Q: What does DFT-HSE06 give for the (10-10) surface of W6Ag [R-3] (6.9 Å film) (remark: doubtful: it includes the strain energy of another functional's geometry)?
A: The surface energy γ is 2.9 J/m^2.

Task: estimate the DFT-r2SCAN result for the tetragonal AuBa2 (100) surface [I4/mcm, tetragonal] (15.7 Å film).
Answer: surface energy γ 0.3 J/m^2

Q: What does DFT-PBEsol give for the tetragonal PtCuCaGe2 (100) surface [I-4m2, tetragonal] (4.2 Å film)?
A: The surface energy γ is 1.0 J/m^2.

Task: estimate the MACE-MPA-0 (machine-learned potential) result for the tetragonal VNb2HfC4 (100) surface [I4/mmm, tetragonal] (8.9 Å film).
Answer: surface energy γ 1.6 J/m^2

Task: estimate the DFT-PBEsol result for the orthorhombic SnAgNi2 (100) surface [Ama2, orthorhombic] (8.8 Å film).
Answer: surface energy γ 1.1 J/m^2

Q: What does PET-OMat-S (machine-learned potential) give for the orthorhombic MgCaS2 (001) surface [Cmcm, orthorhombic] (10.9 Å film)?
A: The surface energy γ is 0.3 J/m^2.

Q: What does DFT-r2SCAN give for the cubic RhMnTe (110) surface [F-43m, cubic] (6.4 Å film) (remark: doubtful: it includes the strain energy of another functional's geometry)?
A: The surface energy γ is 0.9 J/m^2.

Q: What does DFT-HSE06 give for the tetragonal PtCoW2 (100) surface [I4/mmm, tetragonal] (9.4 Å film) (remark: doubtful: it includes the strain energy of another functional's geometry)?
A: The surface energy γ is 3.5 J/m^2.

Task: estimate the DFT-PBEsol result for the (100) surface of Hf2Zn [I4/mmm] (9.6 Å film).
Answer: surface energy γ 2.1 J/m^2

Q: What does PET-MAD-S 1.6 (machine-learned potential) give for the monoclinic VZr2N2 (110) surface [C2/m, monoclinic] (8.2 Å film)?
A: The surface energy γ is 2.6 J/m^2.

Task: estimate the DFT-r2SCAN result for the trigonal Sn2Au2LaBa (11-20) surface [P-3m1, trigonal] (7.2 Å film).
Answer: surface energy γ 0.9 J/m^2

Task: estimate the DFT-PBEsol result for the hexagonal CuYbSb (11-20) surface [P63mc, hexagonal] (4.5 Å film).
Answer: surface energy γ 0.9 J/m^2

Task: estimate the r2SCAN+rVV10 result for the (0001) surface of Pt8Ag [P-31m] (13.6 Å film) (remark: doubtful: it includes the strain energy of another functional's geometry).
Answer: surface energy γ 1.9 J/m^2

Task: estimate the DFT-r2SCAN result for the tetragonal Co4Ir (001) surface [I4/mmm, tetragonal] (8.5 Å film) (remark: doubtful: it includes the strain energy of another functional's geometry).
Answer: surface energy γ 2.4 J/m^2

Q: What does DFT-HSE06 give for the (010) surface of Ga2MnWO8 [Cmmm] (10.0 Å film) (remark: doubtful: it includes the strain energy of another functional's geometry)?
A: The surface energy γ is 0.2 J/m^2.

Q: What does DFT-PBEsol give for the (110) surface of La2RhSn4 [Amm2] (4.8 Å film)?
A: The surface energy γ is 1.0 J/m^2.